Calculated properties

calcium dihydride (space group Fm-3m), P = 3 GPa / PET-OMat-S+D3(BJ) (machine-learned potential) / lowest zone-centre optic mode frequency (negative when imaginary) 771.0 cm-1
Heusler Zn<sub>2</sub>AgAu / PET-MAD-S 1.6 (machine-learned potential) (remark: without LO-TO splitting) / top zone-centre optical mode 145 cm-1
monoclinic hafnium dioxide / MACE-MPA-0+D3(BJ) (machine-learned potential) / E − E<sub>fluorite</sub> -55.06 meV per atom
FePtNi6 (space group Pmm2), +1% biaxial strain in the (010) plane / DFT (PBEsol) / theoretical bandgap 0.00 eV